Calculated properties

Q: What does PBEsol give for Be4Se3O in P-43m (+2% uniaxial strain along [110])?
A: The lowest optical phonon at the zone centre (negative if imaginary) is 142.1 cm⁻¹, the mean electronic relative permittivity is 6.177 and the long-wavelength refractive index (mean over directions) is 2.485.

Task: estimate the SOGGA result for Ruddlesden-Popper Ba₂ZrO₄.
Answer: static dielectric constant 46.7